Computed values

According to r2SCAN, TaPt₇ (space group C2/m) has a volume of 15.5 Å³ per atom.
At the r2SCAN level, Rh₂ZnB (space group Cmcm) shows a volume of 11.8 Å³ per atom.
According to r2SCAN, La2PdPtGe4 (space group Amm2) has a volume of 21.2 Å³ per atom.
At the r2SCAN+U+rVV10 level, NaYCoCl₆ (space group P3̄1c) shows a volume of 24.5 Å³ per atom.
According to r2SCAN+U, SrMgCo₂F₈ (space group P2/m) has a volume of 13.1 Å³ per atom.
According to r2SCAN, Ba3PrRhO6 (space group R-3c) has a volume of 16.7 Å³ per atom.
According to r2SCAN, La₃RhAg₂In₃ (space group P6̄2m) has a volume of 25.1 Å³ per atom.
At the r2SCAN+U level, AcCdCr2O8 (space group I-4m2) shows a volume of 15.0 Å³ per atom.
At the r2SCAN+rVV10 level, C15H20O2 (space group Cc) shows a volume of 8.8 Å³ per atom.
According to r2SCAN+rVV10, C₁₃H₁₄O₃S₂ (space group P2₁) has a volume of 10.0 Å³ per atom.
According to r2SCAN, Cs₃PbZn₂F₉ (space group P3̄m1) has a volume of 17.0 Å³ per atom.
According to r2SCAN, LaRh₃P₂ (space group C2/m) has a volume of 16.2 Å³ per atom.